First-principles data

PBEsol run on rock-salt indium(III) nitride finished: bulk modulus K = 182 GPa [measured: bulk modulus = 170 GPa (rocksalt)]
PET-MAD-S 1.6 (machine-learned potential) run on Ba2IrCuCd4 (space group Amm2) finished: bulk modulus K = 38 GPa
MACE-MPA-0 (machine-learned potential) run on monoclinic Ni2Pt3Co2 (space group Cm, #8) finished: bulk modulus K = 228 GPa
PET-MAD-S 1.6 (machine-learned potential) run on tetragonal Lu3O4I (space group P4/mmm, #123), on the lattice of Lu3O4At finished: bulk modulus K = 60 GPa
SevenNet-0 (machine-learned potential) run on tetragonal Sr4Si3O10 (space group I4/mmm, #139) finished: bulk modulus K = 152 GPa
MACE-MPA-0 (machine-learned potential) run on Ge6Se5Te (space group C2/m) finished: bulk modulus K = 33 GPa
LDA run on trigonal HgCd2Te3 (space group P3m1, #156) finished: bulk modulus K = 45 GPa
MACE-MPA-0 (machine-learned potential) run on tetragonal Al2PtTi (space group P4/mmm, #123) finished: bulk modulus K = 154 GPa
HSE06 run on Se (space group Pm-3m) finished: bulk modulus K = 82 GPa [measured: Se (P3121): bulk modulus = 9 GPa]
SevenNet-0 (machine-learned potential) run on trigonal VMnCsF6 (space group P-31c, #163) finished: bulk modulus K = 22 GPa
PBEsol run on trigonal Pt7Au2 (space group P-31m, #162) finished: bulk modulus K = 260 GPa
LDA run on hexagonal ordered Hg0.5Zn0.5Te (space group P63mc, #186) finished: bulk modulus K = 50 GPa